orthorhombic BaSi2, at 300 K by r2SCAN meta-GGA → cubic forces at classical thermal displacements percent of harmonic 20, four phonon percent of heat carrying phonons scattering 5, tunnelling percent of conductivity 7
Sn3F8 (space group No. 14) by r2SCAN+rVV10 → rms displacement along one axis at 0 K (Sn) 0.040 Å, rms displacement along one axis at 0 K (F) 0.069 Å